Simulation summary

reaction Ru(cymene)(chd)* → Ru(chd)* + cymene* on Ru(0001) precovered with 0.6 cymene per nm², 1.59 nm² cell, chd: 1,3-cyclohexadiene, cymene: p-cymene by RPBE//rev-vdW-DF2 (remark: the barrier may be too high, as the path starts above the reactants' lowest state; any barrier to entering the layer is left out) => TS energy vs. gas-phase reactant 2.42 eV
bond-breaking step MoO<sub>2</sub>Cl<sub>2</sub>* → MoO<sub>2</sub>Cl* + Cl* on hydrogen-precovered molybdenum (321), 10.8 H nm⁻², in-plane cell area 1.11 nm² by r2SCAN+rVV10//rev-vdW-DF2 (remark: the same calculation in rev-vdW-DF2 missed its lab check on clean surfaces' barriers; the layer rearranges into a higher form than its reference, and a lower one may exist; the top lies below the separated reactants or products) => TS energy vs. gas-phase reactant -5.07 eV